Bi₂S₃ (space group R-3c, no. 167), +1.6% strain applied along the [0001] axis
functional: r²SCAN
lowest optical phonon frequency at Γ (imaginary shown as negative): 37.38 1/cm

MgBeSi2As4 (space group I-4)
functional: SevenNet-l3i5 (machine-learned potential)
ΔEf: -0.2 eV/atom